[HSE06-D3(BJ)//r²SCAN+rVV10] defective α-AlF3(01-12) surface with one AlF3 added as an ad-unit, ligand transfer F* + HCOOH → HCOO* + HF, which hands HCOO to the added Al atom (originally bonded to 5 F), in-plane supercell area: 1.92 nm2 (remark: r2SCAN+rVV10 missed its lab check on barriers; a higher saddle may lie on the way; a lower path may exist; the barrier may be largely the molecule's release from another site; the product has a lower form): overall barrier including desorption (largest rise from any state to a later one) = 2.52 eV
[RPBE//r²SCAN+rVV10] structurally rearranged OH-functionalized amorphous Ta2O5 that has adsorbed 3.1 HF molecules per square nanometer, in-plane supercell area: 1.27 nm2 (remark: one patch of a glass that a learned potential made): shift of the vacuum level from the unmodified surface, relative to the potential deep in the slab = 0.39 eV